First-principles data

With r²SCAN-L, we obtain for C2Hf3Mo2N3 in No. 160 a density of states N(E) averaged over approximately E_F ± 0.2 eV of 0.358 states/eV per atom.

Calculations on CoNi2O6Ta in No. 146 with OFR2 (remark: doubtful: it includes the strain energy of another functional's geometry) yield a formation enthalpy of -1.61 eV per atom.

With MACE-MPA-0 (machine-learned potential), we obtain for Co2Ge2Ni in No. 127 a formation enthalpy of -0.10 eV per atom.

With PET-OMAD-S (machine-learned potential), we obtain for N5Ta3 in No. 63 (-3% uniaxial strain along [100]) an E_strain of 10.11 meV per atom and a σ (uniaxial, tension positive) of -8.429 GPa.

Calculations on ClI5K2Na4 in No. 12 (+2.4% shear strain between [010] and [001]) with r2SCAN yield a hole effective mass (harmonic mean over directions) of 0.996 mₑ and a τ_shear of 0.187 GPa.

Calculations on ordered PbS0.25Se0.75 in No. 65 with TM yield a theoretical energy band gap of 0.31 eV.

Calculations on HfTiVSe6 in Cm (+3% uniaxial strain along [010], other dimensions held) with BEEF-vdW yield a density of states N(E) averaged over approximately E_F ± 0.2 eV of 0.538 states/eV per atom, a spin polarisation of the electronic states near the Fermi level of 79.37 %, a largest local magnetic moment (spin contribution) of 1.294 μ_B, an E_strain of 5.827 meV per atom and a σ (uniaxial, tension positive) of 2.445 GPa.

With HSE06+D3, we obtain for S2Zr in No. 186 (+0.5% biaxial strain in the (0001) plane) a unit cell dimension a of 3.681 Å, a unit-cell edge length c of 12.10 Å, a ρ_calc of 3.633 g cm⁻³, a nearest-neighbor distance averaged over all atoms of 2.560 Å, a shortest bond length from Zr to its first coordination sphere of 2.560 Å and a distance from Zr to its farthest first-shell neighbor of 2.560 Å. Measurements on unstrained S2Zr (P-3m1) find a density of 3.82 g/cm³ (pycnometry).

With r2SCAN, we obtain for Sr3Mg2Ag2As4 in P-3m1 an average volume per atom of 25.1 Å³ per atom.

With HSE06+D3, we obtain for C16H28CuN2O2 in No. 15 (-2.25% biaxial strain in the (100) plane, other dimensions held) a largest local magnetic moment (spin contribution) of 0.692 μ_B.

Calculations on F6KSb in No. 225 with LDA yield an average volume per atom of 21.1 Å³ per atom.

With optB86b-vdW, we obtain for GaTi2 in No. 63 (+4.5% shear strain between [001] and [100]) (remark: doubtful: the average over energy may be far from the value at the Fermi level itself, and can even change the other way) a density of states N(E) averaged over approximately E_F ± 0.2 eV of 1.048 states/eV per atom.

Calculations on Al2CoCu in No. 67 with HSE06 yield a lowest ω_opt(Γ) (< 0 if imaginary) of 107.1 cm-1.

Calculations on Nb3TiO8 in Pmmm with MACE-MPA-0 (machine-learned potential) yield a Voigt–Reuss–Hill shear modulus of 73.04 GPa, a VRH Young's modulus of 197.1 GPa, a polycrystalline Poisson's ratio ν (Hill average) of 0.349, a v_L (polycrystal) of 7.729 km/s, an isotropic aggregate V_S of 3.719 km/s and a Debye characteristic temperature from elastic data of 545.0 K.

With LDA, we obtain for Li3Mg in No. 221 a density of states N(E) averaged over approximately E_F ± 0.2 eV of 0.462 states/eV per atom.

With GW (G₀W₀@r²SCAN), we obtain for CTe2 in Pbcn (at 1 GPa) a theoretical energy band gap of 1.44 eV.

Calculations on Bi2SbTe3 in P-3m1 (-1.5% uniaxial strain along [0001]) with vdW-DF3-opt1 yield an average volume per atom of 33.1 Å³ per atom.

With LDA, we obtain for PdNiCuIn in Pmmm an average volume per atom of 13.4 Å³ per atom.

Calculations on Fe6N in No. 162 with SevenNet-l3i5 (machine-learned potential) yield a K_0 of 180 GPa.

Calculations on PdO2F2 in P-1 with rev-vdW-DF2 yield an average volume per atom of 12.8 Å³ per atom.

With r2SCAN, we obtain for a nanosheet of ordered PbS0.5Se0.5 (+1.6% biaxial strain in its plane) (remark: doubtful) a CBM depth below vacuum of 2.82 eV.

With rev-vdW-DF2, we obtain for Ga7InSe6Te2 in No. 156 an average volume per atom of 27.0 Å³ per atom.

Calculations on HfTi3C2N2 in Pmmm with MS2 yield a theoretical energy band gap of 0.00 eV.

Calculations on alpha-GeSe in Pnma (-1.5% uniaxial strain along [010]) with TM yield a hole effective mass (harmonic mean over directions) of 0.970 mₑ.